Computed values

adsorbate-free W(110) surface, ordered monolayer of the thiol C4H10S (R-SH → RS* + ½ H2, R = butyl), areal density 3.54 nm⁻², 1-molecule supercell / rev-vdW-DF2 (remark: this kind of calculation missed its lab check; such changes were mostly too negative) / work function change upon coating: -1.75 eV
HfCl4 adsorbed on bare Ti(0001), coverage 0.84 per nm², intact / rev-vdW-DF2 (remark: the program warned about an electronic state; may include a change of the slab's magnetic state; at best metastable, as a reacted form is lower in r2SCAN+rVV10) / closest bonding distance of adsorbate Hf to surface Ti: 2.55 angstrom
CCHCHCHC on O/Mo(110) at an O precoverage of 10.7 atoms/nm², surface cell area 1.12 nm² / rev-vdW-DF2 (remark: this method missed its lab check on clean surfaces; the layer rearranges into a higher form than its reference, and a lower one may exist; the layer has a lower arrangement that the search missed) / E_f (vs. CH₄(g), H₂(g)): 4.65 eV / ΔE_ads relative to the clean surface (positive = weaker adsorption): 1.01 eV
N_O defect in a-In-Ga-Zn-O with a cation ratio of In:Ga:Zn = 4:1:1, averaged over sites, Fermi level at E_C, chemical potentials from ½N₂ and ½O₂ / HISS (remark: a learned potential made the glass; not checked against measurements, and a related check on crystals missed) / formation energy of the defect in the +1 charge state: 5.96 eV / formation energy of the defect in the -1 charge state: 4.24 eV
bare Co(0001), surface Co atom (bonded to 9 Co, and to O of the adsorbate; level with the adsorbate-free surface's top heavy atom; one of 3 alike) beside the adsorbed product of the step MoOCl4 → MoOCl3* + Cl*, coverage 1.19 per nm² / r2SCAN ΔSCF on r2SCAN+rVV10 geometries (remark: its lab check passed, but had no case like this; its calibration, in a metal, may not carry over; the product may have lower forms; about the mean of a spin-split line) / binding energy of the Co 2p3/2 photoemission line (zero at the Fermi level, calibrated using one measured line): 778.36 eV
third transition state for Y–O bond cleavage in Y(OH)₂(H₂O)-OY(OH)₂(H₂O) (Y₂O₃ cluster model) by H₃PO₄ in water, 3 further explicit waters, etchant at 1 mol/L, a path on which the metal first binds the new group; at this point: Y-O forms / B3LYP-D4/C-PCM / r(Y–O_leaving): 2.283 angstrom / imaginary frequency magnitude: 58 cm-1 / interatomic distance r(Y-O) for the developing bond: 2.996 angstrom / attack angle relative to the bond to the leaving group: 79 deg
alpha-cristobalite SiO₂ (101) surface, single silanol coverage 4.9 /nm², reaction O-SiMe2(NMe2)* + H → O-SiMe2* + HNMe2 (ligand's removal by a hydrogen atom; following O-H* + SiMe2(NMe2)2 → O-SiMe2(NMe2)* + HNMe2; the grafted Si is bonded to one O of the surface), 1.63 nm² surface cell / rev-vdW-DF2//r2SCAN+rVV10 (remark: not checked against measurements) / reactant adsorption energy (negative if bound): -0.09 eV / reaction energy from separated reactants to separated products: 0.22 eV
non-crystalline In–Ga–Zn oxide with [In]:[Ga]:[Zn] = 1:3:2, O atom (bonded to 1 In, 1 Ga and 2 Zn; 3.68 Å from the defect) at an O vacancy holding two H (charge +2; as one H on metal and a hydroxyl; the missing O was bonded to 2 Ga and 1 Zn; nearest metals Ga at 1.7 Å, Zn at 1.9 Å, Ga at 2.5 Å, Ga at 3.1 Å and In at 3.5 Å) / r²SCAN (remark: not checked against measurements; a learned potential made the glass; without the cell's charged background, about 0.2 eV higher per unit of positive charge; with the core hole its sign may differ) / O 1s binding energy shift in the initial-state approximation, relative to the O mean in the pristine film: 0.70 eV / initial-state ΔBE(O 1s) vs. the same atom without the defect: 0.44 eV
homogeneous gas-phase silylation step Ga(CH₃)₃ + SiHCl₃ → Ga(SiCl₃)(CH₃)₂ + CH₄ / transition-state theory with Eckart tunneling on PBE0-D3(BJ)//ωB97X-D3(BJ) (remark: not checked against measurements) / log₁₀ of the rate coefficient in cm³ molecule⁻¹ s⁻¹ at 100 °C in the high-pressure limit: -29.2 / log₁₀ of the rate coefficient in cm³ molecule⁻¹ s⁻¹ at 200 °C in the high-pressure limit: -26.2 / log₁₀ of the rate coefficient in cm³ molecule⁻¹ s⁻¹ at 300 °C in the high-pressure limit: -24.1 / log₁₀ of the rate coefficient in cm³ molecule⁻¹ s⁻¹ at 400 °C in the high-pressure limit: -22.7
isolated neutral Zr–Bi atom pair, lowest-energy state found, with respect to the isolated atoms / scalar-relativistic Hartree-Fock (remark: not checked against measurements; lacks spin-orbit coupling, which matters here) / V(r = 1.8 Å): 15.46 eV / V(r = 2 Å): 7.015 eV / V(r = 2.2 Å): 3.008 eV / V(r = 2.4 Å): 1.078 eV
an O vacancy in amorphous In-Ga-Zn oxide (In:Ga:Zn = 3:1:2), mean over samples / DD-PBE0 (remark: a learned potential made the glass; not checked against measurements) / long-range migration barrier from the lowest-energy site, charge state +2: 1.47 eV
a free-standing (011) film of 8 cation layers cut from polar orthorhombic (Pca21) ZrO2, polar axis c, 1×2 cell, with 3 × (OH⁻ added on the positive face and H⁺ added on the negative face) per 76 Å² cell / r2SCAN+rVV10 (remark: not checked against measurements; it may have no barrier to the lower form; sensitive to the arrangement of H; only metastable; the k-mesh can miss a band edge) / electron affinity of the P+ face measured from the bulk E_C: 2.21 eV / E_ea relative to the bulk conduction-band edge (negatively polarised face): 2.24 eV
gaseous SeBr(NH2), name: amidobromoselenium / CCSD(T)//ωB97X-D3(BJ) (remark: not checked against measurements) / vertical ionization potential: 8.97 eV / adiabatic ionization energy (AIE): 8.66 eV / vertical electron affinity (VEA): 0.15 eV / AEA (anion consists of loosely bound fragments): 1.86 eV / vertical electron detachment energy of the weakly bound anionic fragment complex: 4.01 eV
β-ZrF4(-111), reaction Zr(PMe3)2* + 4 F* → Zr vacancy + ZrF4(PMe3)2(g) at a top Zr atom (originally bonded to 6 F), 1.80 nm² cell / RPBE//r2SCAN+rVV10 (remark: not checked against measurements; a state may be metastable) / energy required for desorption of the etch product: -0.67 eV
amorphous In-Ga-Zn oxide (In:Ga:Zn = 2:1:2), O atom (bonded to 1 In, 1 Ga and 1 Zn; 2.64 Å from the defect) at interstitial H (charge -1; as a hydroxyl; nearest metals Zn at 2.4 Å, Zn at 2.4 Å, Zn at 2.6 Å, In at 2.9 Å and In at 3.0 Å) / r²SCAN (remark: such values missed their lab check; a learned potential made the glass; it may ionize in a larger cell; metals trap two of the electrons, and in HSE06 such forms are almost never as stable as charge +1; includes a lasting rearrangement of the glass) / electric quadrupole coupling constant C_Q of the O-17 nucleus: 4.71 MHz / quadrupolar asymmetry parameter η_Q: 0.41
baddeleyite-type HfO₂, point defect Ta_Hf, total magnetic moment 0 μB for q = +1 and 1 μB for q = 0 / HSE06 (remark: from an extrapolated curve; such barriers missed their lab check, and real ones can be far lower) / classical barrier to electron trapping by the defect in charge state +1, from configuration-coordinate curves: 0.03 eV
amorphous In-Ga-Zn oxide (In:Ga:Zn = 1:4:1), O atom (bonded to 2 Ga and 1 Zn; 3.32 Å from the defect) at an O vacancy (charge 0; the missing O was bonded to 3 Ga; nearest metals Ga at 1.5 Å, Ga at 1.7 Å, Ga at 2.3 Å, Ga at 3.1 Å and Zn at 3.1 Å) / LAK on r2SCAN geometries (remark: such values missed their lab check; a learned potential made the glass) / electric quadrupole coupling constant C_Q of the O-17 nucleus: 5.16 MHz
Si(100)-(2×1):H with one H per dimer atom, reaction pyridine → C5H5N* (in which the surface's Si-Si bond parts), A = 1.18 nm², P = 10 Pa / transition-state theory on optB88-vdW//r2SCAN+rVV10 (remark: r2SCAN+rVV10 missed its lab check on sticking probabilities; the product can fall back, so it assumes a further step that takes 1 s) / log10 of the net turnover frequency in s⁻¹ at 150 °C, neglecting competing reactions: -11.8 / log10 of the net turnover frequency in s⁻¹ at 250 °C, neglecting competing reactions: -12.1 / log10 of the net turnover frequency in s⁻¹ at 350 °C, neglecting competing reactions: -12.3 / log10 of the net turnover frequency in s⁻¹ at 450 °C, neglecting competing reactions: -12.4
wurtzite GaN with In on 33.3% of the cation sites, stress-free, one quasi-random Ga32In16N48 cell / LDA (remark: not checked against measurements) / electromechanical coupling coefficient k_t²: 2.6 %
amorphous SiBCN (hydrogen content 8 at.%, cell composition Si₂₈B₂₄N₅₄C₈H₁₀), one Ar atom, solute at rest in its lowest-energy site in one amorphous cell, centred 2.57 Å from the nearest atom of the solute-free host, minimum solute–host separation r(Ar–H) = 2.59 Å / r2SCAN+rVV10 (remark: the glass is a bond-switching model) / maximum guest harmonic frequency in the frozen-host approximation: 150 cm-1 / 2nd highest harmonic eigenfrequency of the guest with the glass immobilised: 100 cm-1 / harmonic vibrational frequency of the guest's 3rd highest mode with the glass atoms frozen: 60 cm-1
CoCp(CO)2 adsorbed on bare Ge(100), with buckled dimers (p(2×2)), 0.78 intact molecules per nm² / r2SCAN+rVV10 in VASP (remark: this method missed its lab check) / E_ads (negative for stable adsorption): -1.35 eV
hcp Cs, geometry optimized at the r²SCAN level / r2SCAN + SOC + Boltzmann transport with a constant mean free path (remark: the same calculation in r2SCAN missed its lab check) / ordinary R_H at 295 K (H ∥ a, low-field limit, negative if electron-like): -7.49 ×10⁻¹⁰ m³/C / low-field ordinary Hall coefficient R_H at 295 K for B ∥ c: -6.81 ×10⁻¹⁰ m³/C / orientation-averaged normal Hall coefficient at 295 K (low field, negative for n-type conduction): -7.26 ×10⁻¹⁰ m³/C
atomic H on CH-precovered Ir(111) (3.9 CH/nm²), surface cell area 1.03 nm² / rev-vdW-DF2 / net atoms-in-molecules (AIM) charge of the adsorbate: -0.07 e / work function shift upon adsorption: 0.00 eV / wavenumber of the stiffest harmonic adsorbate mode: 2108 cm-1
HCOO* dissociation to HCO* + O* at the (211) surface of rhodium / harmonic transition-state theory on optB88-vdW//rev-vdW-DF2 (remark: the same calculation in rev-vdW-DF2 missed its lab check on barriers) / log10(k_f/s⁻¹) at 200 °C: -2.4 / log10(k_f/s⁻¹) at 300 °C: 0.2 / log10(k_f/s⁻¹) at 400 °C: 2.0 / 300 °C reverse rate constant per site at unit coverages, log10(k/s⁻¹): 4.5